Computed values

1. a-SiO2 with a surface OH coverage of 4.1 per nm², reaction O-H* + SiHCl3 → O-SiCl3* + H2, 1.45 nm² cell: rev-vdW-DF2//r²SCAN+rVV10 (remark: not checked against measurements; one patch of a glass that a learned potential made; the slab has a lower form) energy of the adsorbed products relative to the separated reactants -1.07 eV, reaction energy including product desorption, relative to the separated reactants -1.02 eV, energy of desorption of the volatile product 0.05 eV
2. InGaZnO4 (P2/m, #10), substitutional N impurity at the O site, with its cations ordered, on the O site with 3 In + 1 Zn neighbours at a mean 2.12 Å, net spin 0 μB at charge +5 and 1 μB at charge +4: DD-r²SCAN (remark: it has rearranged away from the named sites; an unsure charge correction; such values missed their lab check) full width at half maximum of the emission band at 0 K for electron capture at charge +5 0.58 eV